DFT results

* monoclinic Cu2HgSnS2Te2 [C2], Zn substituting for Cu, 1 in 8: r2SCAN meta-GGA a 13.11 Å, lattice constant b 5.927 Å, c-axis length 5.954 Å, mean distance between the dopant and its 2 nearest neighbours 2.354 Å, change in average atomic volume 1.596 %
* tetragonal CaAuZn2Ge [I4mm], neutral Au monovacancy, 25-atom cell, from the pure elements: r2SCAN meta-GGA formation enthalpy 1.77 eV
* NiS6F2 [C2/m], Co substituting for Ni, 1 in 4: rVV10 (remark: not the ground state) ΔE_sub 0.02 eV
* Li2MgZnN2 [R3m], neutral Mg vacancy, 24-atom cell, from the pure elements: GGA-PBEsol formation enthalpy 4.12 eV
* Ge3C2 [Imm2], (110) surface, 11.4 Å film: GGA-PBEsol surface energy 1.70 J/m^2
* Y4Zn3Al [Pmmm], Hf substituting for Y (next to 2 Al and 6 Zn), 1 in 16: PET-OMat-S (machine-learned potential) ΔE_sub 0.69 eV
* (11-20)-oriented rhombohedral ordered Cd0.8Hg0.2Se surface [R3m], 6.5 Å film: r2SCAN meta-GGA IP 5.78 eV
* (110)-oriented tetragonal V2NbTa2C5 surface [I4/mmm], 8.7 Å film: r2SCAN meta-GGA surface energy 1.40 J/m^2
* (10-10)-oriented rhombohedral TiMoC2 surface [R-3m], 5.3 Å film: r2SCAN meta-GGA computed energy gap 0.00 eV
* (111)-oriented cubic Sc6In2O surface [Fm-3m], 5.1 Å film: r²SCAN+D3(BJ) density of electronic states g(E) within roughly 0.2 eV on either side of the Fermi level 1.218 states/eV per atom
* monoclinic Cd2HgZn5S8 [Cm]: PET-OMat-S (machine-learned potential) modulus of rigidity (Hill average) 25.19 GPa, Hill Young's modulus EH 66.45 GPa, VRH Poisson's ratio 0.319
* orthorhombic Zr2CuP [Amm2]: r²SCAN+D3(BJ)-ATM density of electronic states g(E) within roughly 0.4 eV on either side of the Fermi level 0.571 states/eV per atom